Task: estimate the r²SCAN result for Pd2InGa (space group P21).
Answer: unscreened free-electron (Drude) plasma energy 4.88 eV, lowest bare plasma energy over all polarisations 4.74 eV, energy of the lowest plasmon mode 12.55 eV, plasmonic figure of merit −ε′/ε″ at 633 nm 0.16, solar energy absorption of an opaque layer 39 % and T<sub>lum</sub> (film thickness 10 nm) 21 %